We ran PET-OMat-S (machine-learned potential) on Pd2Tl3 in P-3m1 (-1.6% biaxial strain in the (10-10) plane) and found that its softest optical mode frequency at q = 0 (negative if unstable) is 44.37 cm^-1.
When Mg4ZnO5 in R-3m is calculated with rigid-ion Morse (force field), the softest optical mode frequency at q = 0 (negative if unstable) is 112.8 cm^-1.